Calculated properties

- rocksalt yttrium(III) phosphide (Fm3̄m, No. 225): WC bulk modulus 92 GPa
- FeCo₂Ni₂ (I4/mmm, No. 139): MEAM (force field) bulk modulus 219 GPa
- Cd6S3TeSe2 (P31m): Stillinger-Weber (force field) bulk modulus 55 GPa
- GaAlNP (Pmn2₁, No. 31): GGA-PBEsol bulk modulus 114 GPa
- WSiC₂ (P3m1, No. 156): PET-OMat-S (machine-learned potential) bulk modulus 216 GPa
- K₄CuAlF₈ (C2/m, No. 12): SevenNet-l3i5 (machine-learned potential) bulk modulus 32 GPa
- molybdenum: GGA-PBE bulk modulus 260 GPa [experimental value: bulk modulus 261 GPa (fiber)]
- WMoN₂ (Pmm2, No. 25): GGA-PBE bulk modulus 355 GPa
- CuAl5O8 (Pmna): MACE-MPA-0 (machine-learned potential) bulk modulus 206 GPa
- Co₅PdNi₄ (P3m1, No. 156): EAM (force field) bulk modulus 172 GPa
- Sn₄SiGe₃O₁₆ (Pmm2, No. 25): MACE-MPA-0+D3(BJ) (machine-learned potential) bulk modulus 199 GPa
- germanium(II) iodide (R3̄m, No. 166): LDA bulk modulus 20 GPa
- MnFePdPt5 (Amm2): MACE-MPA-0 (machine-learned potential) bulk modulus 225 GPa
- MgZnCl4 (C2/m): PBE+D3(BJ) bulk modulus 24 GPa
- Cu₃AgBr₄ (P4̄3m, No. 215): r2SCAN+D4 bulk modulus 47 GPa
- CuPt (P4/mmm, No. 123): revPBE bulk modulus 178 GPa